Calculated properties

| crystal | symmetry | theory | resistivity ρ at 300 K [uOhm cm] |
|---|---|---|---|
| ZrTi2PtO | I4/mcm | DFT (r2SCAN) | 56.3 |